With WC, we obtain for ordered Na$_{0.5}$Li$_{0.5}$YS$_{2}$ (No. 2) (ordered P-1 structure) (remark: doubtful: it includes the strain energy of another functional's geometry) an E − E(C2/m ordering) of 21.99 meV per atom.
Calculations on ordered KCl$_{0.5}$Br$_{0.5}$ (No. 8) with PBEsol yield an E − E(C2/m ordering) of -0.735 meV per atom.
Calculations on ordered Mg$_{0.5}$Zn$_{0.5}$O (No. 2) with PBE yield an E − E(C2/m ordering) of 0.789 meV per atom.
With PBE, we obtain for Ti$_{2}$CrN$_{3}$ (titanium chromium nitride) (No. 71) (remark: doubtful: it includes the strain energy of another functional's geometry) an E − E(C2/m ordering) of -19.37 meV per atom.
With PBE, we obtain for Li2TaNbO6 (C2) (remark: doubtful: it includes the strain energy of another functional's geometry) an E − E(C2/m ordering) of 0.681 meV per atom.
Calculations on HfTiN2 (Cm) with TPSS (remark: doubtful: it includes the strain energy of another functional's geometry) yield an E − E(C2/m ordering) of -2.100 meV per atom.
Calculations on ordered PbS$_{0.5}$Te$_{0.5}$ (No. 12) (ordered R-3m structure) with LDA (remark: doubtful: it includes the strain energy of another functional's geometry) yield an E − E(C2/m ordering) of -19.38 meV per atom.
With HSE06, we obtain for ordered Sn$_{0.5}$Ge$_{0.5}$Te (No. 8) (remark: doubtful: it includes the strain energy of another functional's geometry) an E − E(C2/m ordering) of -34.08 meV per atom.
Calculations on ordered W$_{0.25}$Mo$_{0.75}$N (No. 42) with rev-vdW-DF2 (remark: doubtful: it includes the strain energy of another functional's geometry) yield an E − E(C2/m ordering) of -0.327 meV per atom.